First-principles data

Mo(C2H4)Cl4(ads) on Mo(110)
functional: rev-vdW-DF2
remark: some starts fell apart, so it may be short-lived
shortest Mo-Mo bond length at the adsorbate/surface interface: 2.60 Å
closest Cl(ads)–Mo(surf) contact: 2.50 Å
longest Mo-C bond length in the adsorbate: 2.42 Å
C–C bond distance in the adsorbate: 1.38 Å
longest Mo-Cl bond length in the adsorbate: 2.69 Å